Task: estimate the rev-vdW-DF2 result for H2 adsorbed on Rh(111) precovered with 11.9 F per nm² (1.01 nm² cell) (remark: this method missed its lab check on clean surfaces; it may split as it lands).
Answer: change in adsorption energy from the clean surface (positive if weaker) 0.14 eV

Task: estimate the rev-vdW-DF2 result for SiH3 adsorbed on the (0001) surface of Ru precovered with 3.1 Me-amd per nm² (1.59 nm² cell, Me-amd: N,N'-dimethylacetamidinate) (remark: this method missed its lab check on clean surfaces; the clean surface's cell may differ in width).
Answer: change in adsorption energy from the clean surface (positive if weaker) 0.60 eV

Q: What does rev-vdW-DF2 give for Ir(hfac)(CO)2 adsorbed on Ir(211) precovered with 7.7 NH per nm² (1.82 nm² cell, hfac: hexafluoroacetylacetonate) (remark: this method missed its lab check on clean surfaces; an adsorbed state may be short-lived; it may split as it lands; it binds differently on the clean surface)?
A: The change in adsorption energy from the clean surface (positive if weaker) is 2.58 eV.

Q: What does r²SCAN+rVV10//rev-vdW-DF2 give for MoCl5 on Si-terminated tetragonal MoSi2(112) with 5.6 preadsorbed I atoms per nm² (1.24 nm² surface supercell) (remark: the same calculation in rev-vdW-DF2 missed its lab check on clean surfaces; the surface itself rearranges; the layer rearranges into a higher form than its reference, and a lower one may exist; an adsorbed state may be short-lived; the search may have missed a lower arrangement of the layer; it binds differently on the clean surface)?
A: The change in adsorption energy from the clean surface (positive if weaker) is 2.32 eV.